First-principles data

Calculations on Rh segregated at the Σ3 (111)[1-10] symmetric tilt grain boundary in fcc Cu (Γ = 1/0.66 atoms/nm²) with RPBE (remark: the same calculation in r2SCAN missed its lab check) yield an impurity segregation energy from substitutional solution in bulk copper, energetically most favourable site (negative if bound) of 0.03 eV.